HSE predicts that tellurium at the phosphorus position in YNiP₂ (I-4m2) (substituted fraction x = 1/18) has a near-Fermi-level density of states (DOS, window half-width ≈ 0.4 eV) of 0.235 states/eV per atom.
HSE predicts that Pb substituting for Zr (15-fold site) in Zr3AlS (Cmcm) (1 in 18) has a near-Fermi-level density of states (DOS, window half-width ≈ 0.4 eV) of 0.416 states/eV per atom.
r²SCAN-L gives a neutral aluminum self-interstitial in CaRhAl₁₁ (P-1) (supercell of 26 atoms) a near-Fermi-level density of states (DOS, window half-width ≈ 0.4 eV) of 0.389 states/eV per atom.
r²SCAN gives a neutral Ni vacancy (site 2 of 3) in Ir3Ni5 (Cmmm) (32-atom cell) a near-Fermi-level density of states (DOS, window half-width ≈ 0.4 eV) of 1.420 states/eV per atom.
AM05 gives HfSnS₂ (R-3m) a near-Fermi-level density of states (DOS, window half-width ≈ 0.4 eV) of 0.426 states/eV per atom.
GGA-PBEsol gives V₆PdAl (Pm-3) a near-Fermi-level density of states (DOS, window half-width ≈ 0.4 eV) of 1.323 states/eV per atom.
GGA-PBEsol predicts that a neutral vacant iridium site in SrIr₂B₂ (Fddd) (supercell of 30 atoms) has a near-Fermi-level density of states (DOS, window half-width ≈ 0.4 eV) of 0.248 states/eV per atom.
HSE gives C substituting for N (site 1 of 7) in Ta3Nb4N7 (Amm2) (14.3% C) a near-Fermi-level density of states (DOS, window half-width ≈ 0.4 eV) of 0.202 states/eV per atom.